Computed values

Co<sub>3</sub>Ag (Pmmn) was studied in PET-OMat-S (machine-learned potential) (remark: without LO-TO splitting), where its highest zone-center phonon frequency equals 245 cm⁻¹.
Within MACE-MPA-0 (machine-learned potential), PtCrSb2 (P-3m1) (remark: without LO-TO splitting) is found to have a highest zone-center phonon frequency of 179 cm⁻¹.
ScNbSe4 (P2/m) was studied in rev-vdW-DF2 (remark: without LO-TO splitting), where its highest zone-center phonon frequency equals 280 cm⁻¹.
Within PBE+D3(BJ), In<sub>2</sub>SeS (P6<sub>3</sub>mc) (remark: without LO-TO splitting) is found to have a highest zone-center phonon frequency of 270 cm⁻¹.
Within PBE, CoNiB<sub>2</sub> (Pmc2<sub>1</sub>) (remark: without LO-TO splitting) is found to have a highest zone-center phonon frequency of 762 cm⁻¹.
Within PET-OMat-S (machine-learned potential), CoCu (C2/m) (remark: without LO-TO splitting) is found to have a highest zone-center phonon frequency of 279 cm⁻¹.
Ti2N2O (Cmc21) was studied in MACE-MPA-0 (machine-learned potential) (remark: without LO-TO splitting), where its highest zone-center phonon frequency equals 743 cm⁻¹.
TiMoAl<sub>6</sub> (C2/m) was studied in PBE (remark: without LO-TO splitting), where its highest zone-center phonon frequency equals 361 cm⁻¹.
Within PET-OMat-S (machine-learned potential), B<sub>2</sub>NP (R3m) (remark: without LO-TO splitting) is found to have a highest zone-center phonon frequency of 984 cm⁻¹.
Within SevenNet-l3i5 (machine-learned potential), ZrSiC2 (R3m) (remark: without LO-TO splitting) is found to have a highest zone-center phonon frequency of 735 cm⁻¹.
In<sub>3</sub>Al<sub>2</sub>P<sub>4</sub>Sb (Cm) was studied in PBEsol (remark: without LO-TO splitting), where its highest zone-center phonon frequency equals 415 cm⁻¹.
In3Ga2P3As2 (Imm2) was studied in LDA (remark: without LO-TO splitting), where its highest zone-center phonon frequency equals 345 cm⁻¹.
Within BLYP, Li4CdP2 (R-3m) (remark: without LO-TO splitting) is found to have a highest zone-center phonon frequency of 405 cm⁻¹.
Within PBEsol, Si3C2Ge (I-4m2) (remark: without LO-TO splitting) is found to have a highest zone-center phonon frequency of 742 cm⁻¹.
Ta2NbRu3 (P4/mmm) was studied in PBEsol (remark: without LO-TO splitting), where its highest zone-center phonon frequency equals 203 cm⁻¹.
Within PBE, K<sub>5</sub>Ca<sub>2</sub>Bi<sub>3</sub> (I4/mmm) (remark: without LO-TO splitting) is found to have a highest zone-center phonon frequency of 161 cm⁻¹.
Within PET-OMat-S (machine-learned potential), Pb<sub>6</sub>SSe<sub>2</sub>Te<sub>3</sub> (C2/m) (remark: without LO-TO splitting) is found to have a highest zone-center phonon frequency of 140 cm⁻¹.
Within PBEsol, NbMn (Cmmm) (remark: without LO-TO splitting) is found to have a highest zone-center phonon frequency of 276 cm⁻¹.
Within SevenNet-0 (machine-learned potential), Zn<sub>5</sub>SeTe<sub>4</sub> (R3m) (remark: without LO-TO splitting) is found to have a highest zone-center phonon frequency of 194 cm⁻¹.
InAl<sub>2</sub>PAs<sub>2</sub> (I-4m2) was studied in PET-MAD-S 1.6 (machine-learned potential) (remark: without LO-TO splitting), where its highest zone-center phonon frequency equals 402 cm⁻¹.
Within MACE-MPA-0 (machine-learned potential), KTiSe2 (R3m) (remark: without LO-TO splitting) is found to have a highest zone-center phonon frequency of 225 cm⁻¹.
InGaSSe (R3m) was studied in SevenNet-0+D3(BJ) (machine-learned potential) (remark: without LO-TO splitting), where its highest zone-center phonon frequency equals 291 cm⁻¹.
Within PET-OMat-S (machine-learned potential), K3GaP2 (C2/c) (remark: without LO-TO splitting) is found to have a highest zone-center phonon frequency of 468 cm⁻¹.
Sb<sub>2</sub>OTe<sub>2</sub> (C2/m) was studied in SevenNet-l3i5+D3(BJ) (machine-learned potential) (remark: without LO-TO splitting), where its highest zone-center phonon frequency equals 520 cm⁻¹.